Computed values

Compound	Symmetry	Case	Method	Remark	Result
PtB(100) slab	I4/mmm, no. 139	5.7 Å slab	r2SCAN+D3(BJ)-ATM+SOC	doubtful	WF 4.99 eV
ZnPS₃	P1̄, no. 2	free-standing 2D crystal, number of layers: 1	HISS	-	ionization energy 7.53 eV
Zr₂VN₂(100) slab	C2/m, no. 12	9.0 Å slab	PBEsol	-	average DOS within approximately ±0.2 eV of the Fermi level 0.691 states/eV per atom; DOS spin polarization near EF 23.44 %
Hf6NbC4N3	Cm	neutral N-on-C antisite (site 1 of 4), 42-atom cell	PBEsol	-	average DOS within approximately ±0.4 eV of the Fermi level 0.222 states/eV per atom
Mg₆ZnIn₂(101̄0) slab	P6̄2m, no. 189	7.0 Å slab	mBEEF	-	average DOS within approximately ±0.2 eV of the Fermi level 0.430 states/eV per atom
Ta4Mo3	I4/mmm	Zr substituting for Ta (14-fold site), 1 in 20	r2SCAN	-	average DOS within approximately ±0.4 eV of the Fermi level 0.903 states/eV per atom
SrSn₂Te₃(112̄0) slab	P3̄m1, no. 164	4.5 Å slab	HISS	-	E_vac − E_CBM 2.75 eV
RbK₄F₅	-	(110) slab, ~11 Å thick ({321} of the parent cubic lattice)	HSE06	-	ionization energy 6.74 eV
TaW₃Mo₈	Immm, no. 71	-	HSE06	doubtful: it includes the strain energy of another functional's geometry	enthalpy of formation -0.06 eV per atom
CsRbTlSb(010) slab	Imm2, no. 44	12.4 Å slab	HSE06	-	calculated bandgap energy 0.55 eV
In₂Ga₂TeS₅	Cm, no. 8	-	r2SCAN+D3(BJ)	-	harmonic mean of the directional hole effective masses 0.480 m₀; median optical transition energy E_med 5.628 eV; energy relative to the composition-weighted average of InGaS₃ and InGaTe₃ in their Cmc21 forms 14.71 meV per atom
Cu₃As₂O₈	P1̄, no. 2	-	r2SCAN	not the ground state	largest single-site spin moment (m_max) 0.723 μ_B